GGA-PBEsol gives tetragonal Pd3Sn (I4/mmm) (keeping the Ni3Sn lattice) an electronic DOS in a window of about ±0.2 eV centered on the Fermi energy of 0.257 states/eV per atom, a Fermi-surface average of v_F of 9.807 10⁵ m/s, a direction-averaged Drude plasma frequency of 7.399 eV, an unscreened plasma energy in the basal plane of 6.426 eV, a Drude ħω_p (c-axis component) of 9.037 eV and an orientationally averaged ρλ figure of merit of 9.143 10⁻¹⁶ Ω m².
GGA-PBEsol predicts that Sn2Ge9C (P3m1) has a calculated band gap of 0.0 eV.